First-principles data

Within r2SCAN meta-GGA, the neutral oxygen self-interstitial in trigonal niobium tungsten iridium oxide (NbWIrO$_9$) (space group P3, trigonal) (36 atoms per supercell) is found to have a DOS within ~0.4 eV of E$_F$ of 0.304 states/eV per atom.
Within r2SCAN meta-GGA, a neutral vacant arsenic site (5-fold site) in tetragonal lanthanum iridium gallium arsenide (La$_2$Ir$_4$GaAs$_3$) (space group P$\bar{4}$m2, tetragonal) (30 atoms per supercell) is found to have a DOS within ~0.4 eV of E$_F$ of 0.467 states/eV per atom.
Within HSE06 hybrid DFT, chlorine replacing oxygen in fluorite plutonia (substitution level 1/16) (remark: doubtful: the cells may be in different spin or electronic states, so their differences needn't come from the stated change) is found to have a DOS within ~0.4 eV of E$_F$ of 0.349 states/eV per atom.
Within DFT (PBEsol), triclinic Pd$_5$Au$_4$Ag$_2$ intermetallic (space group P$\bar{1}$, triclinic) (remark: doubtful) is found to have a DOS within ~0.4 eV of E$_F$ of 0.623 states/eV per atom.
Within MS-PBEl, the neutral indium self-interstitial in trigonal In$_3$PSb$_2$ (space group P$\bar{3}$m1, trigonal) (24 atoms per supercell) is found to have a DOS within ~0.4 eV of E$_F$ of 0.418 states/eV per atom.
Within r2SCAN meta-GGA, a neutral vacant nitrogen site (next to 3 Hf and 3 Sc) in monoclinic scandium indium hafnium nitride (Sc$_2$InHf$_2$N$_5$) (space group C2/m, monoclinic) (30 atoms per supercell) is found to have a DOS within ~0.4 eV of E$_F$ of 0.261 states/eV per atom.
Within HSE06 hybrid DFT, Sr4RuFeO8 (space group Cmmm) is found to have a DOS within ~0.4 eV of E$_F$ of 0.005 states/eV per atom and a largest local magnetic moment (spin contribution) of 4.111 μ_B.
tetragonal yttrium zirconium antimonide (YZrSb) (space group I4/mmm, tetragonal) was studied in r2SCAN meta-GGA, where its DOS within ~0.4 eV of E$_F$ equals 0.909 states/eV per atom.
Within DFT-LDA, Pd10Pb2BiSb (space group I4/mmm) is found to have a DOS within ~0.4 eV of E$_F$ of 0.394 states/eV per atom.
orthorhombic barium indium arsenide (BaInAs) (space group Pnma, orthorhombic) was studied in DFT-LDA, where its DOS within ~0.4 eV of E$_F$ equals 0.220 states/eV per atom.
Within SOGGA, Pt3Al2 (space group P63/mmc) is found to have a DOS within ~0.4 eV of E$_F$ of 0.221 states/eV per atom.
trigonal BaSrAg$_6$In intermetallic (space group P3m1, trigonal) was studied in r2SCAN meta-GGA, where its DOS within ~0.4 eV of E$_F$ equals 0.395 states/eV per atom and its energy of mixing ΔE$_{mix}$ (reference states: Sr$_2$Ag$_6$In and Ba$_2$Ag$_6$In, both in space group P$\bar{3}$m1) equals 3.077 meV atom⁻¹.
zincblende manganese mononitride was studied in TPSS (remark: doubtful: the average over energy may be far from the value at the Fermi level itself, and can even change the other way), where its DOS within ~0.4 eV of E$_F$ equals 0.815 states/eV per atom.
A neutral vacant carbon site (site 3 of 4) in monoclinic Ge$_7$Si$_3$C$_4$ (space group Cm, monoclinic) (42 atoms per supercell) was studied in r2SCAN meta-GGA, where its DOS within ~0.4 eV of E$_F$ equals 0.221 states/eV per atom.
Mo substituting for Pt in PtTe (space group R-3m) (1 in 14) was studied in r2SCAN+rVV10, where its DOS within ~0.4 eV of E$_F$ equals 0.446 states/eV per atom.
A neutral vacant zirconium site in tetragonal MgZr$_2$Al intermetallic (space group P4/mmm, tetragonal) (36 atoms per supercell) was studied in r2SCAN meta-GGA, where its DOS within ~0.4 eV of E$_F$ equals 0.757 states/eV per atom.